methylated amorphous SiO2 (a model of SiOCH), with 2.8 Si-CH3 and 1.4 OH per nm², carrying the product of O-H* + Mo(NtBu)2(NMe2)2 → O-Mo(NtBu)2(NMe2)* + HNMe2, reaction Mo(NtBu)2(NMe2)* + H2 → MoH(NtBu)(NHtBu)(NMe2)*, 1.45 nm² cell
functional: rev-vdW-DF2//r²SCAN+rVV10
remark: not checked against measurements; one patch of a glass that a learned potential made; the reference surface relaxed to a lower form; the slab may have a lower form
transition-state energy relative to the adsorbed state: 1.51 eV
ΔETS (vs. separated reactants): 1.45 eV
ΔE, separated reactants → adsorbed products: -0.01 eV

amorphous Si3N4 with 4.3 NH2 and 4.3 NH per 100 Å² of surface, reaction RuCpEt(CO)2 → Ru(C5H5)Et(CO)* + CO (RuCpEt(CO)2 = dicarbonyl(cyclopentadienyl)(ethyl)ruthenium), 1.16 nm² surface unit cell
functional: r²SCAN+rVV10
remark: this method missed its lab check on barriers; an approximate top, which may be no true saddle; its edge-sharing tetrahedra may be unusually reactive; one patch of a glass that a learned potential made; the slab has a lower form
transition-state energy relative to the adsorbed state: 2.22 eV
ΔETS (vs. separated reactants): 1.41 eV

H-terminated Si(001)-(2×1) except at the reaction site, reaction SiH2Cl2(g) → SiH2Cl* + Cl* (dissociative adsorption; SiH2Cl goes to the C atom and Cl to the Si atom) at the two atoms of one dimer (bare Si and bare C), surface cell area 2.36 nm²
functional: rev-vdW-DF2//r²SCAN+rVV10
remark: r2SCAN+rVV10 missed its lab check on barriers
forward reaction barrier from the adsorbed state: 0.09 eV
relative energy of the transition state (zero = separated reactants): -0.32 eV
reverse activation barrier Ea(rev): 1.85 eV
maximum uphill energy along the reaction pathway, from any state to any later one: 0.09 eV

Si(111) with a full layer of H, one on each top Si atom, etch step (*Si)3SiH + HCl(g) → (*Si)2SiHCl + *SiH (HCl breaking the Si-Si back bond), surface unit cell of 1.15 nm²
functional: ωB97M-V//r²SCAN+rVV10 with a CCSD(T) cluster correction
remark: r2SCAN+rVV10 missed its lab check on barriers
intrinsic barrier from the adsorbed state: 2.02 eV
apparent activation barrier relative to the separated reactants: 1.90 eV
barrier height for the reverse reaction: 1.84 eV
effective activation energy Ea,eff (largest uphill climb from any state to a later one): 2.02 eV

amorphous Al2O3, reaction Al-O + H2O → Al-OH + H-O of one molecule with one Al-O bond, at one 1.83 Å bond picked for a low transition state and for a low product, with the attacked Al bonded to 5 O, and the leaving O to 3 Al at angles of 118° and 148° to the bond
functional: r²SCAN+rVV10
remark: barely checked against measurements; a learned potential made the glass; other bonds change too; probably about 0.2 eV too low, to judge by coupled cluster on molecules; the search is unsure in glasses with a metal
barrier height from the molecule's lowest-energy configuration adjacent to the bond: 0.11 eV

bare Cu(111), reaction NMe3 → C3H8N* + H* (by C-H scission; NMe3 = trimethylamine), 0.88 nm² cell
functional: optB88-vdW//r²SCAN+rVV10
remark: r2SCAN+rVV10 missed its lab check on barriers
transition-state energy relative to the adsorbed state: 1.18 eV
ΔETS (vs. separated reactants): 0.29 eV

H-terminated Si0.5Ge0.5(001)-(2×1) at the in-plane lattice parameter of Si (−2.0% strain), reaction Si3H8(g) + H* → SiH3* + Si2H6(g) (exchange with a surface group; the molecule's Si atom gives one of its own H atoms to the leaving group, and takes the surface's) at a surface Si atom, surface cell area 2.36 nm²
functional: ωB97M-V//r²SCAN+rVV10 with a CCSD(T) cluster correction
remark: not checked against measurements; a higher saddle may lie on the way; one random arrangement of the alloy
forward reaction barrier from the adsorbed state: 2.13 eV
relative energy of the transition state (zero = separated reactants): 1.54 eV
reverse activation energy from the adsorbed products: 2.09 eV
overall reaction barrier, maximum energy rise from any state to a subsequent state, including product desorption: 2.13 eV

bare Ru(0001) surface, reaction FC6H4NH2 → C6H5FN* + H* (by C-H scission), 1.01 nm² surface unit cell
functional: r²SCAN+rVV10
remark: this method missed its lab check on barriers
transition-state energy relative to the adsorbed state: 0.91 eV
ΔETS (vs. separated reactants): -2.44 eV